r²SCAN on HSE06 geometries gives a substitutional Mn impurity at the Al site (MnAl) in wurtzite aluminium nitride in #186 (charge +1, spin 3/2, about Cs symmetry, nucleus: Al with 4 N at 1.87 to 1.89 Å, 3.16 Å from the atom with the most spin, mean of 2 alike) a ²⁷Al nuclear quadrupole coupling constant (NQCC) of -2.44 MHz and a Voronoi spin population of the atom of 0.014 electrons.
r²SCAN on HSE06 geometries gives a pair made of a vacant Al site and a substitutional Y impurity at the Al site (VAl–YAl) in alpha-aluminum(III) oxide in #167 (charge 0, spin 1/2, about C1 symmetry, nucleus: Al with 6 O at 1.83 to 1.98 Å, 1.98 Å from the atom with the most spin) (remark: a lower, rearranged state exists) a ²⁷Al nuclear quadrupole coupling constant (NQCC) of 4.77 MHz and a Voronoi spin population of the atom of -0.006 electrons.
r²SCAN on HSE06 geometries gives a pair made of a substitutional Mn impurity at the Ga site and a substitutional Al impurity at the Ga site (MnGa–AlGa) in hexagonal gallium mononitride (charge 0, spin 2, about Cs symmetry, nucleus: Al with 4 N at 1.87 to 1.90 Å, part of the defect, 3.2 Å from the atom with the most spin) a ²⁷Al nuclear quadrupole coupling constant (NQCC) of 0.53 MHz and a Voronoi spin population of the atom of 0.009 electrons.
DD-PBE0 on HSE06 geometries gives Al on B's site next to B on N's site in h-BN in P63/mmc (at the measured lattice, charge -1, spin 1/2, about Cs symmetry, nucleus: Al with 3 N at 1.77 to 2.05 Å and 1 B at 1.91 Å, part of the defect, 1.91 Å from the atom with the most spin) a ²⁷Al nuclear quadrupole coupling constant (NQCC) of 20.0 MHz and a Voronoi spin population of the atom of 0.122 electrons.